DFT results

tetragonal Ga₂TeS₂ [I4₁md] was studied in HSE06 hybrid DFT, where its computed band gap Eg equals 3.0 eV. orthorhombic Sm₂Ir₂Ge [Immm] was studied in r2SCAN meta-GGA, where its K0 equals 129 GPa. Measurements on SrBi2O6 (P-31m) find an optical gap of 1.93 eV (diffuse reflectance). Within HSE06 hybrid DFT, trigonal SrBi₂O₆ [P3̄1m] is found to have a computed min. direct gap of 2.94 eV and a computed E_gap with SO coupling of 2.83 eV. Within r2SCAN meta-GGA, orthorhombic NbRh₂ [Cmmm] is found to have a crystallographic density Dx of 11.08 g/cc, a formation energy ΔEcp relative to the most competing phases of -12 meV per atom, a cohesive energy Ec of 6.30 eV/atom and a DOS at the Fermi level of 0.57 per eV per atom. tetragonal AgCuHgGeTe₄ [I4̄] was studied in HSE06 hybrid DFT, where its total magnetic moment per atom equals 0.0 Bohr magnetons per atom. Within r2SCAN meta-GGA, Ruddlesden-Popper Sr₃Fe₂O₆ [I4/mmm] is found to have a lowest antisite pair formation energy of 4.25 eV. Within RPBE, the (112̄1) hexagonal ErRhPb surface [P6̄2m] is found to have a hydrogen adsorption energy calculated with the RPBE functional of -0.385 eV, a RPBE Ead(CO) of -1.55 eV and a relative adsorption energy Ead(H) − Ead(CO) at the RPBE level of 1.16 eV. trigonal Sr₃Ir [P3̄1m] was studied in r2SCAN+rVV10, where its sliding energy barrier equals 2.64 meV Å⁻² and its sliding barrier ΔE_slide (larger value if there are two inequivalent gaps) equals 2.64 meV Å⁻². Within r2SCAN+rVV10, the (101) tetragonal AgCuZnSnTe₄ surface [I4̄] is found to have a surface energy σ of 0.5 J m-2. zinc blende gallium nitride [F4̄3m] was studied in an optimally tuned hybrid (PBE-based, with a spin-orbit correction), where its computed Eg,dir − Eg,fund (OT hybrid functional) equals 0.00 eV. Within r2SCAN meta-GGA, tetragonal ordered Zr₀.₅Ti₁.₅Ge [I4mm] is found to have an average volume per atom of 17 Å^3/atom. SrO3 [Aea2] was studied in HSE06 hybrid DFT, where its computed min. direct gap equals 4.46 eV. Within r2SCAN meta-GGA, tetragonal Fe₄Ni₁₅Sn [P4/mmm] is found to have an enthalpy of formation of -0.1 eV/atom. Within r2SCAN+D4, orthorhombic ordered GeSe₀.₅S₀.₅ [Pmc2₁] is found to have a vacuum level difference across the freestanding monolayer of 0.00 eV. triclinic Pb₈Ge₇VF₄₈ [P1̄] was studied in PBE0, where its computed band gap Eg equals 4.4 eV. Within a hydrogen-like model (on r2SCAN's band mass), the point defect Nb_Ge in tetragonal CdIn₂GeN₄ [I4̄2m] (remark: a hydrogen-like estimate) is found to have a HSE06 donor ionization energy of 0.01 eV and a deepest defect level from the nearest band edge (HSE06) of 0.01 eV.